{"compound": "orthorhombic Sn2GeSi5", "space_group": "Cmm2, orthorhombic", "method": "MACE-MPA-0 (machine-learned potential)", "θD from elastic constants [K]": 322.0}